Calculated properties

| Crystal | Symmetry | Case | Theory | Remark | Result |
|---|---|---|---|---|---|
| NH4In(C2O4)2·2H2O | No. 180 | - | r2SCAN+rVV10 and r2SCAN | signs depend on the cell's orientation | piezoelectric stress coefficient (e14) 0.04 C/m² |
| Ag2InGaTe2Se2 | No. 5 | - | r2SCAN+rVV10 and r2SCAN | - | largest longitudinal e 0.20 C/m²; largest longitudinal d 5.2 pC/N; largest shear d 12.5 pC/N; size of hydrostatic d 0.3 pC/N; largest longitudinal g 49.1 mV m/N; largest thickness coupling k2 0.5 % |
| Li2O | No. 225 | - | r²SCAN | - | mean on site force constant (Li) 100 N/m; mean on site force constant (O) 156 N/m |
| C14H10Li2O6 | No. 14 | - | r2SCAN+rVV10 | - | mean phonon frequency (Li) 448 cm-1; mean phonon frequency (H) 1667 cm-1; mean phonon frequency (C) 882 cm-1; mean phonon frequency (O) 456 cm-1 |
| ScPSe2S2 | No. 2 | - | r2SCAN + SOC | - | undoped conductivity over relaxation time (best conducting, 900 K) 0.00072 ×10¹⁸ per Ω m s; undoped conductivity over relaxation time (second, 900 K) 0.00059 ×10¹⁸ per Ω m s; undoped conductivity over relaxation time (third, 900 K) 0.00014 ×10¹⁸ per Ω m s |
| SrBiO3 | No. 146 | - | r²SCAN | signs depend on the cell's orientation | Pockels coefficient (r41) 3.47 pm/V; Pockels coefficient (r33) 2.84 pm/V; Pockels coefficient (r51) -1.91 pm/V; Pockels coefficient (r22) -0.68 pm/V; Pockels coefficient (r11) -0.66 pm/V; Pockels coefficient (r13) -0.66 pm/V |
| BaZnCl4 | No. 52 | - | r2SCAN+rVV10 | - | mean phonon frequency (Ba) 84 cm-1; mean phonon frequency (Zn) 152 cm-1; mean phonon frequency (Cl) 159 cm-1 |
| Cu2BeSiTe4 | No. 121 | p-type transport | r2SCAN + SOC | The undoped crystal's own electrons and holes change the coefficient by 10 μV/K or more up to 10¹⁸ per cm³ at 300 K, up to 10¹⁹ at 600 K and up to 10²⁰ at 900 K, and the second set's often at heavier doping and lower temperature too. Those values, of which some even have their sign reversed, hang on the gap, and on giving electrons and holes the same relaxation time. r2SCAN usually makes a gap too narrow. HSE06 gives these bands a gap of 0.64 eV | highest power factor over relaxation time (with a coefficient of at least 100 microvolt per K, 300 K) 4.7 ×10¹⁰ W/(m K² s); highest power factor over relaxation time (with a coefficient of at least 100 microvolt per K, 600 K) 19 ×10¹⁰ W/(m K² s) |
| Ag5VO4F2 | Amm2 | electrons | r2SCAN + SOC | The undoped crystal's own electrons and holes change the coefficient by 10 μV/K or more up to 10¹⁸ per cm³ at 900 K, and the second set's often at heavier doping and lower temperature too. Those values hang on the gap, and on giving electrons and holes the same relaxation time. r2SCAN usually makes a gap too narrow. HSE06 gives these bands a gap of 1.97 eV | Seebeck coefficient at 900 K (doping 1e+18 per cm³) -443 μV/K; Seebeck coefficient at 900 K (doping 1e+19 per cm³) -479 μV/K; Seebeck coefficient at 900 K (doping 1e+20 per cm³) -288 μV/K; Seebeck coefficient at 900 K (doping 1e+21 per cm³) -105 μV/K |
| CdIn2Se4 | I-42m | - | r2SCAN+rVV10 and r2SCAN | signs depend on the cell's orientation | piezoelectric stress coefficient (e14) -0.24 C/m²; piezoelectric stress coefficient (e36) -0.27 C/m² |
| Lu2(CN2)3 | No. 155 | - | r²SCAN | signs depend on the cell's orientation | piezoelectric strain coefficient (d11) 1.0 pC/N; piezoelectric strain coefficient (d14) 1.4 pC/N |
| MgAlON | No. 29 | - | r²SCAN | - | highest phonon frequency 879 cm-1; highest longitudinal phonon frequency at gamma 879 cm-1; mean phonon frequency 466 cm-1; Debye temperature of the mean phonon frequency 895 K; widest phonon gap 8 cm-1; zero point energy 86.7 meV/atom |
| Ba3Zn6Si4TeO20 | No. 12 | - | r²SCAN | - | highest polar longitudinal frequency 1060 cm-1 |
| MgFeCrO4 | No. 91 | - | r2SCAN+U | - | isochoric specific heat at 298 K 0.653 J/(g K) |
| Ba2V3O9 | P21 | - | PBEsol+U | - | largest clamped film e31f 0.57 C/m²; largest harvesting figure 2.0 GPa |
| In2Se3 | No. 164 | p-type transport | HSE06 + SOC | - | Seebeck coefficient at 900 K (doping 1e+18 per cm³) -152 μV/K; Seebeck coefficient at 900 K (doping 1e+19 per cm³) 133 μV/K; Seebeck coefficient at 900 K (doping 1e+20 per cm³) 386 μV/K; Seebeck coefficient at 900 K (doping 1e+21 per cm³) 204 μV/K |
| Ca2Pt3O8 | No. 166 | - | r2SCAN + SOC | The undoped crystal's own electrons and holes change the coefficient by 10 μV/K or more up to 10¹⁸ per cm³ at 900 K, and the second set's often at heavier doping and lower temperature too. Those values hang on the gap, and on giving electrons and holes the same relaxation time. r2SCAN usually makes a gap too narrow. HSE06 gives these bands a gap of 2.98 eV | undoped conductivity over relaxation time (a, 900 K) 0.0013 ×10¹⁸ per Ω m s; undoped conductivity over relaxation time (c, 900 K) 0.0014 ×10¹⁸ per Ω m s |
| AgTaO(SeO3)2 | Cmcm | - | r2SCAN+rVV10 and r2SCAN | - | strongest Raman line 796 cm-1; strongest Raman line percent of area 20; strongest Raman line efficiency 500 ×10⁻⁹ per cm per sr; total Raman efficiency 2500 ×10⁻⁹ per cm per sr; mean electronic permittivity 4.36 |
| MgZn3S4 | No. 215 | - | r²SCAN | signs depend on the cell's orientation | piezoelectric strain coefficient (d14) 4.2 pC/N |
| YPt2In | P63/mmc | - | PBEsol + SOC | - | root mean square Fermi speed 0.47 ×10⁶ m/s; coupling weighted logarithmic mean phonon energy 11 meV; coupling weighted root mean square phonon energy 13 meV; lambda times mean square phonon energy 68 meV²; phonon energy below which half of lambda lies 11 meV; highest phonon energy 24 meV |
| MgTe2O5 | Pbcn | at 600 K | r²SCAN | - | lattice thermal conductivity within one 100 nm grain (a) 1.5 W/(m K); lattice thermal conductivity within one 100 nm grain (b) 1.4 W/(m K); lattice thermal conductivity within one 100 nm grain (c) 1.4 W/(m K) |
| Ca2RuH6 | No. 225 | electron transport | HSE06 + SOC | - | highest power factor over relaxation time (300 K) 10 ×10¹⁰ W/(m K² s); highest power factor over relaxation time (600 K) 28 ×10¹⁰ W/(m K² s); highest power factor over relaxation time (900 K) 47 ×10¹⁰ W/(m K² s) |
| MgMnVS4 | Imm2 | - | r²SCAN | - | highest phonon frequency 392 cm-1; mean phonon frequency 226 cm-1; Debye temperature of the mean phonon frequency 433 K; widest phonon gap 26 cm-1; zero point energy 41.9 meV/atom; isochoric specific heat at 298 K 0.606 J/(g K) |
| Y2GaSbO7 | No. 74 | - | r²SCAN | - | electronic permittivity 4.04; ionic permittivity 15.6; refractive index 2.01; birefringence 0.028; reflectance below the gap 0.113; electronic polarisability 15.9 Å³ per formula unit |